r2SCAN predicts that Ru substituting for Ni at the (110) twin boundary in MnP-type NiSi (1.47 solute atoms per nm²) (remark: not checked against measurements) has an E$_{seg}$ (best site, relative to the matching site in bulk NiSi, negative if bound) of -0.13 eV.